Simulation summary

Calculations on the band of the Hf-O stretch of O bonded to Hf and In (mixed with the motion of the slab's own bonds; one mode per cell) at the reacting site after the step Hf-O-H* + InMe3 → Hf-O-InMe2* + CH4 (earlier: HfCl4 binds at O-H and loses Cl as HCl, then H2O replaces the grafted group's Cl with OH, releasing HCl (three times)) on hydroxylated (101) face of α-cristobalite SiO2 with 4.9 OH nm⁻² present as single silanols (1.6 nm² cell) with r2SCAN+rVV10 (remark: the product may have lower forms) yield a mean length of the stretching bonds of 1.942 Å and a Cartesian force constant between the bond's two atoms (along the bond) of 19.0 eV/Å².

Calculations on P_{i} in ceria (cerium(IV) oxide) (Fm-3m, cubic) (in the growth that favours it most, with chemical potentials relative to the elements of -1.75 eV for P) with r2SCAN with HSE06 band edges (remark: a lower state may be missing; not checked against measurements) yield a formation energy with Fermi level at valence band top (charge +3) of -2.97 eV, a formation energy with Fermi level at valence band top (charge +2) of -0.08 eV and a formation energy with Fermi level at valence band top (charge +1) of 2.42 eV.

Calculations on a Zn atom (bonded to 5 O at 1.91 to 2.39 Å) in amorphous phase of In-Ga-Zn-O with 2:1:3 cation stoichiometry (defect-free, quenched sample 7) with DFT-r2SCAN (remark: such values missed their lab check; a learned potential made the glass) yield a quadrupole coupling C_Q of ⁶⁷Zn of -19.6 MHz and a field-gradient asymmetry η of 0.70.

With DFT-HSE06, we obtain for Re_{Si} in tetragonal ZrSiO4 (zirconium orthosilicate) (I41/amd, tetragonal) (remark: a further charge may be stable) a highest stable charge of 3 e.

Calculations on an O atom (bonded to 1 In and 2 Ga; 3.42 Å from the defect) at interstitial H (charge +1; as a hydroxyl; nearest metals Ga at 2.3 Å, Ga at 2.4 Å, Ga at 2.7 Å, Ga at 2.8 Å and In at 2.9 Å) in amorphous indium-gallium oxide (1:1 In:Ga) with LAK on r2SCAN geometries (remark: such values missed their lab check; a learned potential made the glass) yield a quadrupole coupling C_Q of ¹⁷O of 4.32 MHz.

Calculations on an O atom (bonded to 2 Ga and 2 Zn at 1.88 to 2.37 Å) in amorphous In-Ga-Zn oxide (In:Ga:Zn = 3:2:1) (defect-free, quenched sample 6) with HSE06 on r2SCAN geometries (remark: such values missed their lab check; a learned potential made the glass) yield a quadrupole coupling C_Q of ¹⁷O of 4.05 MHz.

Calculations on the reaction N-H* + MnCp2 → N-Mn(C5H5)* + CpH (first ligand exchange) on β-Si3N4(0001) with 6.0 NH2 and 6.0 NH per nm² (1.50 nm² cell) with r2SCAN+rVV10 yield a Bader charge of the reacting N atom at the transition state of -1.74 e, a Bader charge of the reacting H atom at the transition state of 0.29 e and a Bader charge of the reacting Mn atom at the transition state of 1.28 e.

With PBEsol on rescaled r2SCAN geometries, we obtain for cleavage along the (111) plane of cubic Cu3Pt (Pm-3m, cubic) (L12 structure, cut between atomic planes 2.13 Å apart, with Cu and Pt outermost on both sides) (remark: not checked against measurements) a relaxed work of separation (both faces together, in the 1×1 cell) of 3.43 J/m², a rigid work of separation (both faces together, unrelaxed) of 3.44 J/m² and a peak traction (in rigid separation, estimated at r2SCAN's peak opening) of 26.0 GPa.

With optB88-vdW//rev-vdW-DF2, we obtain for adsorbed Al(CH3)ClI on the Al-terminated ZrAl3(110) slab in the D0₂₃ structure (remark: the same calculation in rev-vdW-DF2 missed its lab check on binding energies; some starts fell apart, so it may be short-lived) a harmonic free energy of adsorption at 10 Pa (200 °C) of -0.64 eV, a harmonic free energy of adsorption at 10 Pa (300 °C) of -0.37 eV and a harmonic free energy of adsorption at 10 Pa (400 °C) of -0.10 eV.

With G0W0@r2SCAN + r2SCAN relaxation energies, we obtain for F on As's site in InAl3As4 (P-43m) (an ordered alloy) (remark: not converged with the cell's size; not checked against measurements) a transition level above valence band (+2/0) of 0.68 eV.

Calculations on P migration by the vacancy mechanism in 3C-SiC (F-43m) (path: the lowest for long-range travel, on Si's site, paired with a vacancy of Si, charge 0) with DFT-PBEsol (remark: a rival form or path lies close; not checked against measurements) yield a migration volume (positive if pressure raises the barrier) of 8.9 Å³, a slope of the migration barrier with tensile biaxial strain in the (001) plane (minimum over orientations) of -260 meV/%, a slope of the migration barrier with tensile biaxial strain in the (001) plane (maximum over orientations) of 43 meV/%, a slope of the migration barrier with tensile strain under uniaxial stress along [110] (minimum over orientations) of -138 meV/% and a slope of the migration barrier with tensile strain under uniaxial stress along [110] (maximum over orientations) of 94 meV/%.

With DD-r2SCAN, we obtain for the W_{Hf}-H_{i} associate in HfZrO4 (hafnium zirconate) (Pc, monoclinic) (net spin 2 μB at charge +1 and 1 μB at charge 0, in a metastable form at charge +1) (remark: a lower electronic state was found; one vibration describes it poorly; the host also self-traps holes; from an extrapolated curve; such barriers missed their lab check, and real ones can be far lower) a Marcus capture barrier (hole capture at charge 0) of 0.17 eV.